First-principles data

formula; symmetry; functional; remark; ΔH_mix relative to Bi4Se3O4 (Amm2) and As4Se3O4 (Amm2) [meV/atom]
BiAs3Se3O4; No. 38; PBEsol+D3(BJ); doubtful: it includes the strain energy of another functional's geometry; 19.02
Bi2As2Se3O4; No. 38; PBEsol; doubtful: the cell and its end members may not have kept one structure; 26.12